Simulation summary

Task: estimate the r²SCAN result for Ba2ZrTiO6 in P4/mmm (+1% uniaxial strain along [001]).
Answer: mean transverse strain -0.227 %

Task: estimate the PBE result for tetragonal dihafnium nitride (Hf2N) in P42/mnm ([001] axis strained uniaxially by +2%).
Answer: mean transverse strain -0.433 %

Q: What does PBEsol give for wurtzite AlN in P63mc (+2% uniaxial strain along [0001])?
A: The mean transverse strain is -0.383 %.

Task: estimate the LDA result for tetragonal Mn6ZnGeC2 in P4/mmm ([001] axis strained uniaxially by +1.5%).
Answer: mean transverse strain -0.258 %

Q: What does r²SCAN give for Ta3AlC2 MAX phase ([0001] axis strained uniaxially by -2.25%)?
A: The mean transverse strain is 0.559 %.

Q: What does PBE+D3(BJ) give for trigonal W3MoS3Se5 in P3m1 ([11-20] axis strained uniaxially by -3%)?
A: The mean transverse strain is 0.485 %.

Task: estimate the rev-vdW-DF2 result for tetragonal ordered Sn0.5Ge0.5O in P4/nmm ([110] axis strained uniaxially by +2%).
Answer: mean transverse strain -0.275 %

Q: What does PBE+D3(BJ) give for NbW3S8 in P-6m2 (+1% uniaxial strain along [0001])?
A: The mean transverse strain is -0.031 %.

Task: estimate the PBEsol result for hexagonal intermetallic CuBi in P63/mmc ([1-100] axis strained uniaxially by +1.2%).
Answer: mean transverse strain -0.428 %

Task: estimate the PBE result for WMoRu6 in P-6m2 (-2.25% uniaxial strain along [1-100]).
Answer: mean transverse strain 0.603 %

Q: What does PBE+D3(BJ) give for trigonal MoReS3Se in P3m1 ([1-100] axis strained uniaxially by -1.5%)?
A: The mean transverse strain is 0.337 %.

Task: estimate the LDA result for trigonal ordered Sn0.25Si0.25Ge0.5 in P3m1 ([11-20] axis strained uniaxially by +3%).
Answer: mean transverse strain -0.677 %

Q: What does r2SCAN+D3(BJ) give for trigonal SnSTe in P3m1 ([0001] axis strained uniaxially by +3%)?
A: The mean transverse strain is -0.309 %.

Task: estimate the rev-vdW-DF2 result for tetragonal iron monoselenide (FeSe) in P4/nmm ([110] axis strained uniaxially by +1.5%) (remark: doubtful).
Answer: mean transverse strain -0.396 %

Q: What does rev-vdW-DF2 give for tetragonal SnCd3Se2Te2 in P4mm ([110] axis strained uniaxially by +0.8%)?
A: The mean transverse strain is -0.189 %.

Task: estimate the PBE result for CoPt4Ni3Si8 in Pm (+0.8% uniaxial strain along [001]).
Answer: mean transverse strain -0.248 %